Computed values

Within r²SCAN+rVV10, C7H13BF3N (P21/m) is found to have a formation energy relative to the convex hull of 90 meV/atom, a cohesive energy (E_coh) of 4.56 eV/atom and a crystal density of 1.56 g cm⁻³.
Within r²SCAN+rVV10, defect chalcopyrite zinc aluminum telluride is found to have a normalized first moment of the occupied Te 5p projected density of states about the VBM of -2.24 eV.
Within r²SCAN, ScIr7 (Fm-3m) is found to have a stiffness matrix element C11 of 526 GPa, a stiffness matrix element C12 of 221 GPa and a stiffness matrix element C44 of 241 GPa.
RhPd2Cu (P4/mmm) was studied in r²SCAN (remark: metallic, and in good metals electrons carry most of the heat), where its bulk/shear modulus ratio equals 2.43, its longitudinal sound velocity equals 5.15 km s⁻¹, its transverse elastic wave velocity v_t equals 2.65 km s⁻¹, its mean sound velocity v_m equals 2.97 km s⁻¹, its Debye characteristic temperature equals 368 K and its lower limit of lattice thermal conductivity equals 1.0 W/m-K.
Within r²SCAN+rVV10, Cs2KIrI6 (Fm-3m) is found to have a closest Ir–I contact distance of 2.68 Å, a closest K–I contact distance of 3.26 Å and a closest Cs–I contact distance of 4.21 Å.
V5Mo6Mn (Immm) was studied in r²SCAN, where its occupation n_3d per V atom equals 3.9, its centroid of the occupied V 3d PDOS (E_F = 0) equals -1.76 eV, its occupation n_4d per Mo atom equals 5.3, its centroid of the occupied Mo 4d PDOS (E_F = 0) equals -2.38 eV, its occupation n_3d per Mn atom equals 5.8 and its centroid of the occupied Mn 3d PDOS (E_F = 0) equals -2.11 eV.
Within r²SCAN, ScPt5 (Cmmm) is found to have an occupation n_3d per Sc atom of 1.8, a centroid of the occupied Sc 3d PDOS (E_F = 0) of -3.27 eV, an occupation n_5d per Pt atom of 9.0 and a centroid of the occupied Pt 5d PDOS (E_F = 0) of -3.39 eV.
Within r²SCAN+rVV10, Ge2SeS (P21/m) is found to have an occupation n_4s per Ge atom of 1.8, a normalized first moment of the occupied Ge 4s projected density of states about the VBM of -6.88 eV, an occupation n_4p per Ge atom of 2.0, an occupation n_4p per Se atom of 4.3, a normalized first moment of the occupied Se 4p projected density of states about the VBM of -3.18 eV and an occupation n_3p per S atom of 4.4.
Within HSE06, RbCuMnS3 (P21/m) is found to have a theoretical VBM–CBM gap of 0.00 eV.
Within r²SCAN, Na4HgTl3 (P-4m2) is found to have an occupation n_5d per Hg atom of 9.9, a centroid of the occupied Hg 5d PDOS (E_F = 0) of -7.46 eV, an occupation n_6s per Tl atom of 1.6, a centroid of the occupied Tl 6s PDOS (E_F = 0) of -6.49 eV, an occupation n_6p per Tl atom of 2.4 and a centroid of the occupied Tl 6p PDOS (E_F = 0) of -2.03 eV.
CeMo2SbO9 (C2/c) was studied in r²SCAN+U, where its stiffness matrix element C46 equals 0.9 GPa.
KYbP2O7·2H2O (P21/c) was studied in r²SCAN shifted to the HSE06 gap, where its static index of refraction (electronic only) equals 1.51, its electronic part of the relative permittivity (ε_el) equals 2.28, its refractive index n (λ = 589 nm) equals 1.52, its static electronic birefringence equals 0.017, its Δn(589 nm) equals 0.018 and its reciprocal dispersive power equals 94.
Within r²SCAN, Remeika phase Nd3Co4Sn13 (Pm-3n) is found to have a DOS at the Fermi level of 0.36 per eV per atom.
Within r²SCAN, Fe4RhPt (F-43m) is found to have a L* (CIELAB colour) of 80, an a* of 3, a CIELAB b* (+ yellow, − blue) of -3 and a CIELAB chroma of 4.
Ni6GaSn (P-6m2) was studied in r²SCAN, where its occupation n_5s per Sn atom equals 1.4, its centroid of the occupied Sn 5s PDOS (E_F = 0) equals -8.82 eV, its occupation n_5p per Sn atom equals 3.0 and its centroid of the occupied Sn 5p PDOS (E_F = 0) equals -4.58 eV.
Within r²SCAN, Nb4AuC2O (P-6m2) is found to have an absorption cross section per unit volume of a small sphere in water from 400 to 700 nm of 15 μm²/μm³ and an absorption cross section per unit volume of a small sphere in water from 700 to 1350 nm of 4.4 μm²/μm³.
MgPd3Pt2 (P21/m) was studied in r²SCAN, where its DOS at the Fermi level equals 0.89 per eV per atom.
Within r²SCAN shifted to the HSE06 gap, CaIr(BO3)2 (R-3) is found to have a theoretical energy difference ΔE (absorption onset minus band gap) of 0.14 eV, an absorption threshold for vertical transitions at α = 10 μm⁻¹ of 1.94 eV, a direct-transition absorption coefficient α(589 nm) of 29 per μm and a theoretical maximum power conversion efficiency of a 0.5 μm thick solar cell from direct absorption of 17.2 %.
In the lab, KF·2H2O (Pmc21) shows a density of 1.671 g/cm³ (orthorhombic). KF·2H2O (Pmc21) was studied in r²SCAN+rVV10, where its modulus of rigidity (G) equals 7.8 GPa, its E equals 21.4 GPa, its Poisson's ratio σ equals 0.36, its crystal density equals 1.75 g cm⁻³, its bulk modulus equals 26.2 GPa and its universal anisotropy index A^U equals 0.82.
Within r²SCAN, ScNiPdIn (F-43m) is found to have an occupation n_3d per Sc atom of 1.8, a centroid of the occupied Sc 3d PDOS (E_F = 0) of -2.39 eV, an occupation n_3d per Ni atom of 8.9, a centroid of the occupied Ni 3d PDOS (E_F = 0) of -1.65 eV, an occupation n_4d per Pd atom of 9.3 and a centroid of the occupied Pd 4d PDOS (E_F = 0) of -3.59 eV.
Within r²SCAN+rVV10, RbNpCl4 (C2/c) is found to have a m_e* (DOS) of 1.1 m_e, an effective conduction band density of states (300 K) of 2.9e+19 per cm³, a gap to the next-higher conduction band in the same spin channel of 0.77 eV, an energy of the opposite-spin conduction band minimum above the CBM of 1.09 eV, an effective mass of holes of 0.93 m_e and a DOS effective mass m*_DOS (holes) of 4.0 m_e.
Within r²SCAN, CePt3 (Pm-3m) is found to have an orbital-resolved DOS at E_F for Ce 5d (eV⁻¹ per Ce atom) of 0.023, an orbital-resolved DOS at E_F for Ce 4f (eV⁻¹ per Ce atom) of 1.91 and an orbital-resolved DOS at E_F for Pt 5d (eV⁻¹ per Pt atom) of 0.026.
Within r²SCAN, Mg2Pd2Zn3 (C2/m) is found to have a real part of the dielectric function at 633 nm of -17 and an imaginary dielectric function ε_2(633 nm) of 8.9.
Within r²SCAN+U, Ra2MoF8 (C2/m) is found to have a saturation magnetization of 0.11 T.